KLaHf2O6 (Fm-3m, cubic) / HSE06@PBE / calculated bandgap energy: 4.88 eV
Al4SbP3 (P-43m, cubic) / HSE06 / calculated bandgap energy: 1.20 eV